Calculations on Ca3Al2P4 (C2/c) with r2SCAN meta-GGA yield an ion-clamped dielectric constant (r²SCAN) of 7.68.

Calculations on Pb2Ti3O8 (#12) with DD-r2SCANH with spin-orbit coupling yield a calculated energy band gap of 3.55 eV.

With r2SCAN+rVV10, we obtain for cubic In2O3 a heat of formation of -1.91 eV atom⁻¹. Experimentally, it has a formation enthalpy of -221.3 kcal/mol (298 K).

Calculations on GaP with HSE06+D3 yield a calculated lowest direct bandgap of 3.03 eV, a calculated E_g^SOC of 2.18 eV, a ρ of 4.24 g/cm³ and an energy relative to competing phases of -406 meV atom⁻¹. Measurements on it find a smallest direct gap of 2.78 eV (298 K, at zone centre), a band gap of 2.26 eV (approximate) and a density of 4.13 g/cm³ (theoretical density).